Simulation summary

r²SCAN run on Ta8Mn7In5 [P4/mmm] finished: net magnetic moment μ = 0.0 μB per atom
r²SCAN run on AlSi3N5 [P21] finished: net magnetic moment μ = 0.0 μB per atom
r²SCAN run on ScPtGa [Pnma] finished: net magnetic moment μ = 0.0 μB per atom
r2SCAN+rVV10 run on tetragonal hafnium oxide finished: net magnetic moment μ = 0.0 μB per atom
r²SCAN run on CoNi2Ge2 [C2/m] finished: net magnetic moment μ = 0.0 μB per atom
r²SCAN run on Co3Ni3P2S [P-62m] (remark: the magnetic order is undecided) finished: net magnetic moment μ = 0.0 μB per atom
r²SCAN run on RbNdTa2O6 [P1] (remark: 4f moments left out) finished: net magnetic moment μ = 0.0 μB per atom
r²SCAN run on Y4AgGa3 [Imma] (remark: the magnetic order is undecided) finished: net magnetic moment μ = 0.1 μB per atom
r2SCAN+rVV10 run on InGaGe2Te [I-4m2] finished: net magnetic moment μ = 0.0 μB per atom
r2SCAN+U+rVV10 run on K2Fe2O(BO3)2 [P321] finished: net magnetic moment μ = 0.0 μB per atom
r²SCAN run on PtGaO2 [R-3m] finished: net magnetic moment μ = 0.0 μB per atom
r²SCAN run on W5AuBi [P-4m2] finished: net magnetic moment μ = 0.0 μB per atom